First-principles data

Compound & Symmetry & System & Functional & Room-temperature resistivity [micro-ohm cm] \\
\hline
V4As2CN & #164 & - & DFT-PBEsol & 39.3 \\
GaZnTiAl & #47 & - & DFT-PBEsol & 7.0 \\
MoW2Si & #131 & - & DFT-PBEsol & 13.6 \\
NbW & Cmmm & - & DFT-PBEsol & 4.4 \\
HfTiWPd & P4mm & - & DFT-r2SCAN & 18.0 \\
GaTa4GeC2 & #187 & - & DFT-PBEsol & 18.5 \\
GaCoZnSc & #216 & - & DFT-r2SCAN & 52.6 \\
AlPt2Nb & #123 & - & DFT-r2SCAN & 19.4 \\
Sn3Ni2 & #164 & fixed Ni2In3 cell & DFT-r2SCAN & 39.5 \\
Mo2W2TaC5 & #156 & - & DFT-PBEsol & 21.4 \\
GaZn2Y3 & #123 & - & DFT-r2SCAN & 45.9 \\
Al3CuAg2 & #156 & - & DFT-r2SCAN & 7.4 \\
Sc3CoAl3Ga2 & P-62m & - & DFT-r2SCAN & 28.9 \\
MgNb2Si2 & P4/mbm & - & DFT-PBEsol & 30.6 \\
VNbTaN3 & #143 & - & DFT-r2SCAN & 23.8 \\
NiPd2Si6 & #164 & - & DFT-PBEsol & 22.3 \\